Calculated properties

Within r²SCAN, Au2Al3 (No. 164) (on the lattice of Pt2Al3) is found to have a ⟨dNN⟩ of 2.472 Å and a mean bond length between the Au site and its 11 nearest neighbours of 2.746 Å.
CaAg3Ga (No. 107) (on the lattice of SrAg3Ga) was studied in r²SCAN, where its ⟨dNN⟩ equals 2.728 Å and its mean bond length between the Ca site and its 18 nearest neighbours equals 3.549 Å.